Calculated properties

Compound; Case; Method; Remark; Result
hydroxylated bixbyite Y2O3(111), OH_br density = 3.1 nm⁻² (br = bridging); reaction O-H* + Y(EtCp)3 → O-Y(EtCp)2* + EtCpH (first ligand exchange), in-plane supercell area 1.94 nm²; HSE06-D3(BJ)//r2SCAN+rVV10; r2SCAN+rVV10 missed its lab check on barriers; "transition state energy with respect to the isolated reactants -1.27 eV; Ea,rev (from adsorbed products) 0.63 eV"
amorphous phase of ZrO2; reaction Zr-O + CH3OH → Zr-OCH3 + H-O of one molecule with one Zr-O bond, bond length 2.18 Å, site chosen for a low product, attacked atom Zr (6 O), leaving atom O (4 Zr, at 100°, 103° and 106° to the bond); PBE0-D3(BJ) on r2SCAN+rVV10 geometries; "barely checked against measurements; a learned potential made the glass; other bonds change too; probably about 0.2 eV too low, to judge by coupled cluster on molecules; the search is unsure in glasses with a metal; the attacked bond doesn't fully break"; "barrier height ΔE‡ relative to the infinitely separated molecule and glass 1.81 eV; transition-state energy above the molecule's lowest state beside the bond 1.43 eV"
amorphous phase of GeSe; reaction Ge-Ge + H2S → Ge-SH + H-Ge of one molecule with one Ge-Ge bond, at one 2.5 Å bond picked for a low product and as typical, with the attacked Ge bonded to 3 Se and 1 Ge, and the leaving Ge to 4 Ge at angles of 82°, 107° and 112° to the bond; PBE0-D3(BJ) on r2SCAN+rVV10 geometries; "barely checked against measurements; a learned potential made the glass; probably about 0.2 eV too low, to judge by coupled cluster on molecules"; "barrier height ΔE‡ relative to the infinitely separated molecule and glass 1.63 eV; transition-state energy above the molecule's lowest state beside the bond 0.82 eV"
amorphous phase of SrTiO3; reaction Sr-O + NH3 → Sr-NH2 + H-O of one molecule with one Sr-O bond, at one 2.61 Å Sr–O bond chosen for a low-energy product, with the attacked Sr bonded to 8 O and the leaving O bonded to 1 Ti and 3 Sr at 87°, 104° and 159° to the bond; rev-vdW-DF2 on r2SCAN+rVV10 geometries; "barely checked against measurements; a learned potential made the glass; other bonds change too; probably about 0.2 eV too low, to judge by coupled cluster on molecules; the search is unsure in glasses with a metal; the attacked bond doesn't fully break"; "barrier height ΔE‡ relative to the infinitely separated molecule and glass 0.60 eV; transition-state energy above the molecule's lowest state beside the bond 0.27 eV"
amorphous SiO2 with 4.1 F per nm²; etch step (*O)2SiF2 + Cl(g) → (*O)SiClF2 + *O• (Cl• breaking the Si-O back bond, from the Si side), at a site where one Si atom starts bonded to F at 1.56, F at 1.58, O at 1.60, O at 1.61 Å, 1.45 nm² cell; HSE06-D3(BJ)//r2SCAN+rVV10 with a ωB97M-V cluster correction; "r2SCAN+rVV10 missed its lab check on barriers; a lower path may exist; one patch of a glass that a learned potential made; one site of one small amorphous model; semilocal DFT tends to lower or remove radicals' barriers; the surface is metastable, as it has a lower form; without the halogen atom's spin-orbit coupling"; TS energy relative to separated reactants 1.76 eV
Si(110), with one F on each top Si atom; "etch step (*Si)SiF3 + Br(g) → *Si• + SiBrF3(g) (Br• breaking the last Si-Si back bond; once the site has reacted with 2 F2), 1.25 nm² cell"; r2SCAN+rVV10; "this method missed its lab check on barriers; a lower path may exist; semilocal DFT tends to lower or remove radicals' barriers; without the halogen atom's spin-orbit coupling"; TS energy relative to separated reactants 0.27 eV
amorphous InGaZnO4; reaction Ga-O + NH3 → Ga-NH2 + H-O of one molecule with one Ga-O bond, lowest found in a search over such bonds; r2SCAN on r2SCAN+rVV10 geometries; "barely checked against measurements; a learned potential made the glass; probably about 0.2 eV too low, to judge by coupled cluster on molecules; the search is unsure in glasses with a metal"; barrier height ΔE‡ relative to the infinitely separated molecule and glass 0.52 eV
amorphous phase of Al2SiO5; reaction Al-O + H2 → Al-H + H-O of one molecule with one Al-O bond, mean of representative bonds, n = 3; r2SCAN+rVV10; "barely checked against measurements; a learned potential made the glass; probably about 0.2 eV too low, to judge by coupled cluster on molecules; the search is unsure in glasses with a metal; many such bonds gave no path; at some sites the attacked bond doesn't fully break; at some sites a higher saddle may lie on the way"; barrier height ΔE‡ relative to the infinitely separated molecule and glass 2.62 eV